| crystal | symmetry | case | theory | remark | result | experimental value |
|---|---|---|---|---|---|---|
| monoclinic Ga₂O₃ | - | F on the O site neighboring the Ga vacancy (F(O)–V(Ga)) | PBE0 | v_Ga can rearrange into a lower defect | association energy (positive means attraction) for F(O)¹⁺ + V(Ga)⁰ ⇌ (F(O)-V(Ga))¹⁺ 0.82 eV; association energy (positive means attraction) for F(O)¹⁺ + V(Ga)¹⁻ ⇌ (F(O)-V(Ga))⁰ 1.19 eV; association energy (positive means attraction) for F(O)¹⁺ + V(Ga)³⁻ ⇌ (F(O)-V(Ga))²⁻ 2.11 eV | - |
| monoclinic Sc₃ZrO | Cm | (1 0 0) surface, top layer O, then Zr | r2SCAN meta-GGA | - | workfunction 3.71 eV | - |
| monoclinic InSb₂S₄Cl | C2/m | F on the S site (F(S)), 4i site at (0.29, 0, 0.65), under the growth conditions most favorable for the defect | r²SCAN+rVV10 with HSE06 band edges | - | E_f(q = +1, EF = E_VBM) -0.95 eV; E_f(q = -1, EF = E_VBM) 2.87 eV | - |
| C | Fd-3m | P on C's site | r2SCAN meta-GGA | - | (0/1+) CTL above the VBM 4.09 eV | C (diamond, Fd-3m): defect level below the conduction band 0.6 eV (for P, donor, approximate) |